First-principles data

HSE06 run on tetragonal Bi4PdRh(101) surface [P4/mmm], 11.6 Å film finished: work function = 4.2 eV
optB88-vdW run on IrRhZnAl [F-43m], (110) surface, 8.4 Å film finished: work function = 5.0 eV
HSE06 run on Cu3Al [P3m1], (11-20) surface, 5.3 Å film finished: work function = 4.1 eV
optB88-vdW run on Co3Fe2, (0001) film, about 8 Å thick ({111} on the underlying cubic axes), with Ni for the outermost Co finished: work function = 4.1 eV